At the PET-MAD-S 1.6 (machine-learned potential) level, Hf5Ir (C2/m) shows a minimum optical phonon frequency ω$_{min}$ at the Γ point (imaginary modes negative) of 55.88 cm^-1.

At the r²SCAN level, PtCoNi (P3m1) shows a minimum optical phonon frequency ω$_{min}$ at the Γ point (imaginary modes negative) of 31.26 cm^-1.

According to r²SCAN, ZrIr$_{2}$Si$_{2}$ (I4/mmm) has a minimum optical phonon frequency ω$_{min}$ at the Γ point (imaginary modes negative) of 103.3 cm^-1.

At the MACE-MPA-0 (machine-learned potential) level, Nb5Mn4Cu (P4/mmm) shows a minimum optical phonon frequency ω$_{min}$ at the Γ point (imaginary modes negative) of 48.47 cm^-1.

At the WC level, AgAu2InBi2 (P-4m2) shows a minimum optical phonon frequency ω$_{min}$ at the Γ point (imaginary modes negative) of 29.98 cm^-1.

According to GGA-PBEsol, Cd2Hg2Se3S (Pm) has a minimum optical phonon frequency ω$_{min}$ at the Γ point (imaginary modes negative) of 22.96 cm^-1, a 589 nm reflectivity of 28.74 %, an optical constant n at 589 nm of 3.116, an extinction coefficient k at 589 nm of 0.741, an optical constant n at 193 nm of 2.205 and an extinction coefficient k at 193 nm of 1.492.

At the MACE-MPA-0 (machine-learned potential) level, HfTa2N (Cmc21) (remark: doubtful: it relaxed to a cell whose proportions differ from the given one's by over 8%) shows a minimum optical phonon frequency ω$_{min}$ at the Γ point (imaginary modes negative) of 52.89 cm^-1.

Measurements on unstrained SiC (phase not stated) find a refractive index of 2.68 (average index) and a size of the birefringence of 0.043 (single crystal, at 589 nm). Measurements on unstrained SiC (α) find an electronic permittivity of 6.7 (from n squared). At the r²SCAN level, 21H-SiC ((0001)-plane biaxial strain: -3%) shows a minimum optical phonon frequency ω$_{min}$ at the Γ point (imaginary modes negative) of 45.82 cm^-1, an orientationally averaged electronic relative permittivity ε$_{r}$,∞ of 6.501, an isotropically averaged refractive index n(λ → ∞) of 2.550 and a refractive index difference n$_{e}$ − n$_{o}$ of 0.081.

At the PET-OMat-S (machine-learned potential) level, WVSiGe$_{3}$ (C2) shows a minimum optical phonon frequency ω$_{min}$ at the Γ point (imaginary modes negative) of 107.0 cm^-1.

According to SevenNet-0 (machine-learned potential), Zn$_{6}$TiO$_{8}$ (Fm$\bar{3}$m) has a minimum optical phonon frequency ω$_{min}$ at the Γ point (imaginary modes negative) of 52.13 cm^-1.

According to r²SCAN+D3(BJ), C$_{17}$H$_{10}$FN$_{3}$O$_{2}$ (P$\bar{1}$) (at 3 GPa) has a minimum optical phonon frequency ω$_{min}$ at the Γ point (imaginary modes negative) of 42.33 cm^-1.

At the MACE-MPA-0 (machine-learned potential) level, Zr$_{8}$Nb (I4/mmm) shows a minimum optical phonon frequency ω$_{min}$ at the Γ point (imaginary modes negative) of -50.52 cm^-1.